formula  symmetry  case  functional  result  measured
Zr3Ag  Pm-3m  -0.5% biaxial strain in the (001) plane  MACE-MPA-0 (machine-learned potential)  softest optical mode frequency at q = 0 (negative if unstable) 98.57 cm-1  -
tetragonal Pb₄HfGe₅  I4̄, No. 82  -  PET-OMat-S (machine-learned potential)  softest optical mode frequency at q = 0 (negative if unstable) 28.63 cm-1  -
L12 Ni3Ge  Pm-3m  -  DFT (r2SCAN)  softest optical mode frequency at q = 0 (negative if unstable) 171.8 cm-1  -
rhombohedral Al₄NiRu  R3̄m, No. 166  -  SevenNet-l3i5 (machine-learned potential)  softest optical mode frequency at q = 0 (negative if unstable) 48.97 cm-1  -
rhombohedral Bi₂LiNaO₆  R3, No. 146  -  MACE-MPA-0 (machine-learned potential)  softest optical mode frequency at q = 0 (negative if unstable) 87.33 cm-1  -
cubic InAlMo₆  Pm3̄, No. 200  -  SevenNet-l3i5 (machine-learned potential)  softest optical mode frequency at q = 0 (negative if unstable) 110.0 cm-1  -
monoclinic TiSiO₄  P2, No. 3  -  MACE-MPA-0 (machine-learned potential)  softest optical mode frequency at q = 0 (negative if unstable) 40.49 cm-1  -
trigonal Zn₂SeS  P3m1, No. 156  +2% strain applied along the [112̄0] axis  DFT-PBEsol  softest optical mode frequency at q = 0 (negative if unstable) 44.57 cm-1; mean electronic dielectric constant ε_∞ 6.647; direction-averaged n(0) 2.578  -
orthorhombic AlInAsP  Pmn2₁, No. 31  same cell size and shape as InGaAsP  PET-OMat-S (machine-learned potential)  softest optical mode frequency at q = 0 (negative if unstable) 64.61 cm-1  -
cubic Al₄SbAs₃  P4̄3m, No. 215  -  PBEsol+D3(BJ)  softest optical mode frequency at q = 0 (negative if unstable) 73.48 cm-1; n_e − n_o 0.000  -
wurtzite AlN  P63mc  -  DFT (r2SCAN)  softest optical mode frequency at q = 0 (negative if unstable) 249.6 cm-1; mean electronic dielectric constant ε_∞ 4.201; direction-averaged n(0) 2.050; n_e − n_o 0.047  electronic permittivity 4.6, refractive index 2.15 (at 413.3 nm)
Ruddlesden-Popper Ba2SnO4  I4/mmm  -3.6% biaxial strain in the (001) plane  rigid-ion Morse (force field)  softest optical mode frequency at q = 0 (negative if unstable) 89.98 cm-1  -
tetragonal Ge₃Si  P4̄m2, No. 115  +0.75% strain applied along the [100] axis  Tersoff (force field)  softest optical mode frequency at q = 0 (negative if unstable) 167.9 cm-1  -
tetragonal TiZrO₄  I4̄m2, No. 119  +3% strain along the [001] axis, no transverse cell relaxation  rigid-ion Morse (force field)  softest optical mode frequency at q = 0 (negative if unstable) 205.0 cm-1  -
monoclinic Zr₃Hf₂N₅  C2/m, No. 12  -  PET-OMat-S (machine-learned potential)  softest optical mode frequency at q = 0 (negative if unstable) 107.0 cm-1  -
orthorhombic HfO₂  Pca2₁, No. 29  +0.8% strain applied along the [100] axis  PET-OMat-S (machine-learned potential)  softest optical mode frequency at q = 0 (negative if unstable) 116.4 cm-1  -
hexagonal GaIn₂BTe₆  P6̄m2, No. 187  -  MACE-MPA-0 (machine-learned potential)  softest optical mode frequency at q = 0 (negative if unstable) -231.2 cm-1  -
tetragonal BiScO₂Te  I4mm, No. 107  -  PET-OMAD-S (machine-learned potential)  softest optical mode frequency at q = 0 (negative if unstable) 78.15 cm-1  -
ScBiSe2Te  -  sheet  SevenNet-0 (machine-learned potential)  softest optical mode frequency at q = 0 (negative if unstable) 30.93 cm-1  -
trigonal CSi₃O₈  P3, No. 143  -  SevenNet-l3i5 (machine-learned potential)  softest optical mode frequency at q = 0 (negative if unstable) -93.62 cm-1  -
La3TiAl2O9  P4/mmm  -  MACE-MPA-0 (machine-learned potential)  softest optical mode frequency at q = 0 (negative if unstable) 62.19 cm-1  -
hexagonal ZnTe  P6₄22, No. 181  +1.5% (0001) biaxial strain  MACE-MPA-0 (machine-learned potential)  softest optical mode frequency at q = 0 (negative if unstable) 45.37 cm-1  -
Cu7Ni  Fm-3m  -  PET-OMat-S (machine-learned potential)  softest optical mode frequency at q = 0 (negative if unstable) 117.8 cm-1  -
Ge3SSeTe  I4mm  -  PET-OMat-S (machine-learned potential)  softest optical mode frequency at q = 0 (negative if unstable) -112.9 cm-1  -